Simulation summary

formula, symmetry, method, remark, maximum zone-center phonon frequency (no LO-TO splitting) [1/cm]
InAlSb2, P3m1, PET-OMAD-S (machine-learned potential), without LO-TO splitting, 297